DFT (PBEsol) predicts that the (100) surface of Mg3WRh4 (space group I4/mmm) (8.7 Å film) has an electronic density of states near the Fermi level (within about 0.2 eV) of 0.502 states/eV per atom.
vdW-DF3-opt1 gives Cl incorporated on the B sublattice (ClB) in Mo3B2 (space group P4/mbm) (substituted fraction x = 1/12) an electronic density of states near the Fermi level (within about 0.4 eV) of 0.584 states/eV per atom.
DFT (r2SCAN) predicts that the (001) surface plane of MnTiF6 (manganese(II) hexafluorotitanate) (space group Fm-3m) (film thickness 4.0 Å) has an E_vac − E_VBM of 7.05 eV.
DFT (PBEsol) predicts that a neutral vacancy on the N sublattice (VN) (next to 5 Cr and 1 Ta) in Cr5NbTa2N4 (space group P4mm) (cell size N_atoms = 48) (remark: doubtful) has an electronic density of states near the Fermi level (within about 0.4 eV) of 0.469 states/eV per atom, a near-E_F spin polarization of 5.12 %, a total magnetic moment per cell of 6.217 Bohr magnetons and a maximum atom-resolved spin moment of 1.818 Bohr magnetons.